Si at an Al site of the [-111] Σ7 (321) symmetric tilt grain boundary in NiAl with the CsCl structure, solute replacing Al at 0.5 Å from the GB plane, coverage of 1 atom per 0.92 nm² / DFT-r2SCAN (remark: not checked against measurements) / segregation energy from substitutional solution in the NiAl bulk (negative when the solute is bound): -0.21 eV